Simulation summary

yttrium iridium boride (YIr6B5) in C2/m, no. 12 by DFT-r2SCAN => single-crystal elastic constant C44 52.1 GPa, single-crystal elastic constant C55 99.0 GPa, single-crystal elastic constant C66 154 GPa, single-crystal elastic constant C15 -3.9 GPa, single-crystal elastic constant C25 15.4 GPa, single-crystal elastic constant C35 11.6 GPa
Sc6C2AsS3 in C2/m, no. 12 by DFT-r2SCAN => single-crystal elastic constant C46 -3.4 GPa
BaP4O11 in P21/c, no. 14 by DFT-r2SCAN => single-crystal elastic constant C46 1.5 GPa
C6H4CaN2O5 in P21/c, no. 14 by r2SCAN+rVV10 => single-crystal elastic constant C44 19.9 GPa, single-crystal elastic constant C55 8.1 GPa, single-crystal elastic constant C66 5.5 GPa, single-crystal elastic constant C15 5.2 GPa, single-crystal elastic constant C25 5.8 GPa, single-crystal elastic constant C35 18.1 GPa
Nd2Zn5Pb in Cmcm by DFT-r2SCAN => single-crystal elastic constant C44 34.0 GPa, single-crystal elastic constant C55 59.3 GPa, single-crystal elastic constant C66 42.7 GPa
Ba2OS in Pnma, no. 62 by r2SCAN+rVV10 (remark: elastically unstable) => single-crystal elastic constant C44 -3.1 GPa, single-crystal elastic constant C55 17.9 GPa, single-crystal elastic constant C66 13.9 GPa
Cd3SeS2 in Fdd2, no. 43 by r2SCAN+rVV10 => single-crystal elastic constant C44 23.7 GPa, single-crystal elastic constant C55 23.6 GPa, single-crystal elastic constant C66 8.3 GPa
barium copper magnesium selenide (BaCuMgSe3) in Cmcm, no. 63 by DFT-r2SCAN => single-crystal elastic constant C11 90.5 GPa, single-crystal elastic constant C12 42.3 GPa, single-crystal elastic constant C13 21.6 GPa, single-crystal elastic constant C22 53.6 GPa, single-crystal elastic constant C23 35.2 GPa, single-crystal elastic constant C33 77.7 GPa
TaNbCrRu in F-43m by DFT-r2SCAN => single-crystal elastic constant C11 470 GPa, single-crystal elastic constant C12 139 GPa, single-crystal elastic constant C44 78.3 GPa
intermetallic Ni3Rh2Ir2 in C2/m, no. 12 by DFT-r2SCAN => single-crystal elastic constant C11 448 GPa, single-crystal elastic constant C12 201 GPa, single-crystal elastic constant C13 160 GPa, single-crystal elastic constant C22 372 GPa, single-crystal elastic constant C23 213 GPa, single-crystal elastic constant C33 426 GPa
L10 FeNi in P4/mmm by DFT-r2SCAN => single-crystal elastic constant C11 346 GPa, single-crystal elastic constant C12 72.2 GPa, single-crystal elastic constant C13 157 GPa, single-crystal elastic constant C33 305 GPa, single-crystal elastic constant C44 119 GPa, single-crystal elastic constant C66 32.4 GPa
scandium tungsten carbide (Sc2W2C3) in C2/m, no. 12 by DFT-r2SCAN => single-crystal elastic constant C44 138 GPa, single-crystal elastic constant C55 128 GPa, single-crystal elastic constant C66 147 GPa, single-crystal elastic constant C15 82.3 GPa, single-crystal elastic constant C25 25.6 GPa, single-crystal elastic constant C35 69.7 GPa